stannite Cu$_{2}$CdSiTe$_{4}$ (I-42m) by HSE06 → theoretical direct band gap 1.32 eV
hexagonal perovskite Ba$_{3}$MgIr$_{2}$O$_{9}$ by r2SCAN, with independent particles → film extinction coefficient at 248 nm 0.24, 248 nm refractive index (RI) of the film 2.34
half-Heusler MnPtSn (F-43m) by r2SCAN → width of the transparency window above the lowest plasmon 0.00 eV, hyperbolic bandwidth 0.00 eV, C* 13, CIELAB L* 63, CIELAB red–green component -6, yellowness (b*) -11
MgZn3O4 (Cm) by r2SCANh → E$_{f}$ -1.97 eV per atom
tetragonal PtVO$_{4}$ (I4$_{1}$md), temperature: 300, mass of: Pt, mass: 51.0 by Boltzmann equation in the hybrid HSE06, with Pt's mass set to 51 → phonon ⟨Γ/ω⟩ at 300 K (HSE06, BTE, modified mass for one element) 1.29 %, κ$_{C}$/(κ$_{P}$ + κ$_{C}$) at T = 300 K (phonon BTE, HSE06, mass substitution on one element) 2.82 %, HSE06-BTE ratio of four-phonon to total scattering for heat-conducting modes at T = 300 K, with the mass of one atomic species altered 6.2 %, MFP above which phonons carry half of the heat at 300 K (HSE06 Boltzmann transport, mass of one element altered) 75.9 nm
orthorhombic Sr$_{3}$Bi$_{2}$O (Cmcm) by r2SCAN+rVV10, from the optical spectrum → intraband plasma frequency 4.34 eV
tetragonal Sr$_{2}$SnO$_{4}$ (P4$_{2}$/ncm) by an optimally tuned hybrid (PBE-based) → tuned percentage of short-range HF exchange 25.6 %, spatial spread of the Wannier orbital on which the hybrid functional is tuned 1.18 Å²
monoclinic Dy$_{3}$BiO$_{3}$ (C2/m), element: O, hole: whole by r2SCAN, with a whole hole → position of the first maximum in the first derivative of the full-core-hole O K-edge XAS spectrum 531.7 eV, position of the first O K-edge XANES peak (full core hole) 532.3 eV, absorption cross-section at the first O K-edge peak with a full core hole 1.018 Mb, energy of the strongest O K-edge peak (full core hole) 532.3 eV
α-ZnP$_{2}$ by r2SCAN → electronic part of the relative permittivity at the r²SCAN level 9.01
orthorhombic Mg$_{2}$ZnTe$_{3}$ (Cmc2$_{1}$), temperature: 300 by r2SCAN → lattice thermal conductivity κ$_{L}$ in the c direction at 300 K from the phonon BTE with the r2SCAN functional 10.61 W/(m·K)
orthorhombic ZnIn$_{2}$SnO$_{6}$ (Ibca) by r2SCAN → volume per atom 12.4 Å³ per atom
Hf4NbN5 (I4/m) by r2SCAN, Reuss's bound at 300 K → Reuss bulk modulus K$_{R}$ at 300 K (r2SCAN) 275.8 GPa
cubic KPaO$_{3}$ (Pm-3m) by r2SCAN with the gap of HSE06, with independent particles → largest principal refractive index at 450 nm 1.97
(100)-oriented orthorhombic ScHf$_{3}$ surface (Cmcm) by r2SCAN → surface energy per unit area 1.86 J m-2
tetragonal BiThTe (P4/nmm) by r2SCAN+rVV10 → E$_{f}$ -1.09 eV per atom
rhombohedral La$_{2}$MgMnO$_{6}$ (R-3), gap: HSE06, wavelength: 193, thickness: 500 by r2SCAN+U with independent particles and HSE06's gap, at long wavelengths → independent-particle refractive index in the long-wavelength limit 2.19, static birefringence Δn (IPA) 0.039
orthorhombic MgBe$_{2}$Se$_{3}$ (Cmc2$_{1}$) by r2SCAN+rVV10 → volume per atom 19.7 Å³ per atom
tetragonal Hf$_{4}$NiIr (I422) by Meep, on r2SCAN → extinction ratio of the wire-grid polariser at a wavelength of 248 nm 29.7 dB, 248 nm transmittance as a wire-grid polarizer 46 %
hexagonal ordered Ti$_{2}$Ga$_{0.5}$Al$_{0.5}$N (P-6m2), temperature: 300, mass of: Ga, mass: 27.0 by Boltzmann equation in r2SCAN, with Ga's mass set to 27 (remark: without scattering by electrons; metallic, and in good metals electrons carry most of the heat; the lattice part leaves out scattering by electrons, so may be too high) → κ$_{L}$ along b at 300 K (r2SCAN, phonon BTE, modified mass for one element) 32.55 W/(m·K), lattice thermal conductivity along the c axis at 300 K (BTE, r2SCAN, one element's mass modified) 18.92 W/(m·K)
tetragonal CaPbTi$_{2}$O$_{6}$ (P4/mmm) by HSE06 → theoretical direct band gap 2.72 eV, crystallographic density D$_{x}$ 6.22 g cm⁻³, E$_{compound}$ − E$_{competing}$ phases 56 meV/atom
GaAl2N3 (Cm) by r2SCANh → E$_{f}$ -1.32 eV per atom
(010)-oriented orthorhombic Sc$_{4}$Sb$_{3}$Te surface (Cmmm) by r2SCAN+rVV10 → surface energy per unit area 0.70 J m-2
FePd7 (I4/mmm) by r2SCAN → maximum on-site magnetic moment 3.58 μB, magnetic polarization J 0.57 T, energy of the lowest non-ferromagnetic order relative to the ferromagnetic state 47 meV per magnetic atom
orthorhombic Ag$_{2}$SnTeSe$_{2}$ (Cmc2$_{1}$) by HSE06 → theoretical E$_{g}$ 0.75 eV